DFT results

r2SCAN+rVV10 gives BaPd2Se4 (201) [P21/m] (outermost layer 3 Se, subsurface BaPdSe) a vacuum work function of 5.0 eV. r²SCAN gives CaPt2Si2 (100) [P4/nmm] (outermost layer CaPt2Si2, subsurface CaPt2Si2) a vacuum work function of 4.1 eV. r²SCAN predicts that rhombohedral Y2Co17 (01-12) (outermost layer YCo, subsurface 2 Co) has a vacuum work function of 3.9 eV. r²SCAN gives the (100) surface of Sr21In8Pb7 [Fm-3m] (ending in half a plane of Sr over 4 Sr and 4 In) a vacuum work function of 2.8 eV. r²SCAN predicts that SrAg2Ge2 (001) [I4/mmm] (outermost layer 2 Ag, subsurface Ge) has a vacuum work function of 3.7 eV. r²SCAN predicts that La2Pt3CuSi4 (112) [P-4m2] (outermost layer PtSi, subsurface La2PtCuSi2) has a vacuum work function of 3.8 eV. r²SCAN predicts that the (10-11) surface of Ca2RhZn3 [R-3m] (ending in half a plane of Zn over Ca) has a vacuum work function of 2.6 eV. r²SCAN gives Rh6Sn5B2 (10-10) [P-62m] (outermost layer Sn, subsurface Sn and 2 Rh) a vacuum work function of 4.6 eV. r²SCAN gives HoZn3 (100) [Pnma] (outermost layer Zn, subsurface Zn) a vacuum work function of 3.7 eV. r²SCAN predicts that Tm2MgGe2 (100) [P4/mbm] (outermost layer Ge, subsurface Tm) has a vacuum work function of 4.0 eV. r²SCAN gives the (10-11) surface of LaZn5 [P6/mmm] (ending in half a plane of Zn over Zn and LaZn2) a vacuum work function of 4.0 eV. r²SCAN gives the (11-20) surface of Y3PtAl3Ge2 [P-62m] (ending in Al over 2 Y) a vacuum work function of 2.8 eV. r²SCAN predicts that the (0001) surface of NdPt2B [P6222] (ending in NdPt2 over B) has a vacuum work function of 3.6 eV. r²SCAN predicts that Sr3GaAlSn2 (101) [Imm2] (outermost layer Sr, subsurface Sn, Sr, Sn, Sr and Al) has a vacuum work function of 2.6 eV. r²SCAN predicts that Sr2Ti2O5 (100) [P4/mmm] (outermost layer Ti2O3, subsurface Sr2O2) has a vacuum work function of 2.9 eV. r²SCAN gives the (10-11) surface of NaPt3B [P6/mmm] (ending in half a plane of Na over 3 Pt) a vacuum work function of 4.1 eV. r²SCAN gives θ-CuGa2 (100) (outermost layer a half layer of Ga, subsurface Cu) a vacuum work function of 4.4 eV. r²SCAN predicts that VCrMnAl (111) [F-43m] (outermost layer a half layer of Cr, subsurface Al) has a vacuum work function of 4.1 eV. r²SCAN gives the (0001) surface of LiYbCu2P2 [P-3m1] (ending in half a plane of Li over Cu) a vacuum work function of 3.4 eV. r²SCAN predicts that Ni3Sn-type Sc3In (10-10) (outermost layer ScIn, subsurface 2 Sc) has a vacuum work function of 3.9 eV. r²SCAN predicts that the (001) surface of Nb4NiSi [P4/mcc] (ending in 4 Nb over NiSi) has a vacuum work function of 4.1 eV. r²SCAN predicts that the (0001) surface of ErPdZn [P-62m] (ending in Er3Pd over Pd2Zn3) has a vacuum work function of 3.4 eV. r²SCAN gives the (001) surface of Ti8S3 [C2/m] (ending in S over Ti and Ti) a vacuum work function of 3.9 eV. r²SCAN gives the (01-12) surface of MnCo2Al4 [R-3m] (ending in Al over Al and Co) a vacuum work function of 4.3 eV. r²SCAN predicts that IrGe4 (10-11) [P3121] (outermost layer a half layer of Ge, subsurface Ge) has a vacuum work function of 4.7 eV. r²SCAN predicts that the (100) surface of MnNi2Al3 [P4/mmm] (ending in MnNi2 over 3 Al) has a vacuum work function of 4.3 eV. r²SCAN predicts that the (0110) surface plane of YSi (yttrium monosilicide) [P21/m] (outermost layer Si, subsurface Y) has a vacuum work function of 3.6 eV. r²SCAN predicts that AuBe5-type LuCu5 (110) (outermost layer LuCu3, subsurface 2 Cu) has a vacuum work function of 3.5 eV. r²SCAN gives V4Al23 (0001) [P63/mmc] (outermost layer 3 Al, subsurface V) a vacuum work function of 4.3 eV. r²SCAN predicts that the (101) surface of Mo5Ge3 [I4/mcm] (ending in Mo over Ge) has a vacuum work function of 4.4 eV. r²SCAN gives BaPt2Sb2 (001) [C2/m] (outermost layer a half layer of Ba, subsurface Sb) a vacuum work function of 1.9 eV. r²SCAN gives the (001) surface of Mg2Si [Pnma] (ending in Mg over Si) a vacuum work function of 3.7 eV.